Simulation summary

* α-cristobalite SiO2(101) with 4.9 single silanols per nm², N atom (in C6H18N3Zr; bonded to 2 H and Zr; accepting an H bond from O) of the adsorbed product of the step O-Zr(NEtMe)3* + NH3 → O-Zr(NH2)(NEtMe)2* + HNEtMe (earlier: Zr(NEtMe)4 binds at O-H and loses NEtMe as HNEtMe), coverage 0.61 per nm²: HSE06 ΔSCF on r2SCAN+rVV10 geometries (remark: not checked against measurements; the product may have lower forms) XPS chemical shift of N 1s vs. N bonded to 3 H in NH3(g) -2.16 eV
* AlN(10-10) with one NH2 adsorbed at each top-layer Al site and one H at each top-layer N site, N atom (in H7N3Ta; bonded to 3 H and Ta) of the adsorbed product of the step N-H* + N-Ta(NH2)4* → (N)2Ta(NH2)3* + NH3 (earlier: TaCl5 binds at N-H and loses Cl as HCl, then NH3 replaces the grafted group's Cl with NH2, releasing HCl (four times)), adsorbed at a surface density of 1.08 × 10¹⁴ per cm²: r2SCAN ΔSCF on r2SCAN+rVV10 geometries (remark: not checked against measurements; one NH2 had gained or lost an atom beforehand, which the equation doesn't show; the product may have lower forms) XPS chemical shift of N 1s vs. N bonded to 3 H in NH3(g) -0.05 eV, initial-state N 1s chemical shift referenced to N bonded to 3 H atoms in the free NH3 molecule 1.50 eV, N 1s BE shift due to final-state effects, referenced to N with 3 bonded H neighbors in NH3 vapor -1.55 eV